First-principles data

* V_Si near the SiO2/4H-SiC(1-100) interface, on the 4H-SiC side, 2.8 Å from interface 1, site with 4 C nearest neighbors: DFT-HSE06 (remark: one site in one model; the defect moves or rebonds away from this site; this method missed its lab check) isotropic C-13 hyperfine coupling of the atom with the most spin at charge state +1 124.7 MHz